Simulation summary

When an atomically thin sheet of HfSSe is calculated with DFT-HSE06, the electron affinity is 4.96 eV.
We ran DFT-PBE on the (11-20) surface of Li4SSe in R-3m (6.2 Å film) and found that its ionization energy is 5.24 eV.
When AgAu2PtPd2 in Amm2 is calculated with DFT-PBEsol, the density is 15.99 g/cm³, the mean distance to the nearest neighbour is 2.779 Å, the lattice constant a is 4.679 Å, the lattice constant b is 2.780 Å, the lattice constant c is 14.53 Å and the mean distance from Pt to its 12 nearest neighbours is 2.810 Å.
When the (100) surface of C54 TiGe2 in Fddd (4.9 Å film) is calculated with DFT (LDA), the work function is 4.88 eV.
We ran SCAN on the (11-20) facet of HgCdSSe in R3m (8.5 Å film) (remark: doubtful: it includes the strain energy of another functional's geometry) and found that its surface energy is 0.28 J/m2.
We ran DFT-r2SCAN on the (110) facet of NbTiC2 in P4/mmm (4.4 Å film) and found that its work function is 3.55 eV.
When the (11-20) facet of NbTaN2 in P-6m2 (6.0 Å film) is calculated with DFT-PBEsol, the theoretical band gap is 0.00 eV.
We ran DFT-PBE on a neutral bismuth monovacancy in a sheet of BiLaI6 (32-atom cell) and found that its ionization energy is 6.20 eV.
We ran DFT-PBEsol on SiGeC2 in P-4m2 (remark: doubtful: it includes the strain energy of another functional's geometry) and found that its energy of mixing from SiC and GeC in the F-43m structure is 6.809 meV/atom.
We ran DFT (LDA) on a sheet of HfTi3N4Cl4 in Cmm2 (1 layer) (remark: doubtful: it includes the strain energy of another functional's geometry) and found that its energy of formation is -2.10 eV/atom.
When In12P6As3BiSb2 in P1 is calculated with PET-OMat-S (machine-learned potential), the shear modulus (Hill average) is 24.16 GPa, the Young's modulus (Hill average) is 61.72 GPa, the highest zone-centre vibration of the computed cell is 288.9 cm⁻¹, the energy of mixing from In4P2AsSb and In4P2AsBi in the Cm structure is 0.424 meV/atom, the Poisson's ratio (Hill average) is 0.277 and the longitudinal speed of sound in a polycrystal is 3.888 km/s.
When a neutral Sc vacancy in ScAl3N4 in Pmm2 (32-atom cell) is calculated with DFT-PBE, the mean outward shift of the defect site's first shell of neighbours is 0.152 Å and the largest shift of a host atom is 0.198 Å.